{"compound": "single gas-phase pair of neutral N and Ge atoms", "system": "lowest electronic state found, unrestricted calculation", "method": "scalar-relativistic r²SCAN", "net number of unpaired spins (0.4 Å apart)": 1, "net number of unpaired spins (0.45 Å apart)": 1, "net number of unpaired spins (0.5 Å apart)": 1, "net number of unpaired spins (0.6 Å apart)": 1, "net number of unpaired spins (0.7 Å apart)": 1, "net number of unpaired spins (0.8 Å apart)": 1}